r2SCAN run on tetragonal Zn3Ga2Ge3N8 [P-4, no. 81] finished: unit-cell edge length a = 4.529 Å, lattice parameter c = 8.864 Å